- Ag adatom on Ag(1 ML)/Mo(110), pseudomorphic: PBEsol (remark: not checked against measurements; the clean slab's structure differs between functionals; the added element's arrangement is assumed) minimum activation energy for surface diffusion by hopping 0.236 eV
- intermediate in the aqueous cleavage of the Si-O bond of Si(CH3)(OH)2-OSiH3 (a cluster model of a low-k organosilicate) by H2PO4⁻, 3 further explicit waters, etchant at 1 mol/L, associative path; at this point: adduct: ωB97M-V/SMD//B3LYP-D4 Si-O Wiberg bond order (bond to the leaving group) 0.51, net atomic charge of the silicon centre from intrinsic atomic orbitals 1.76 e, IAO charge on the leaving O -1.02 e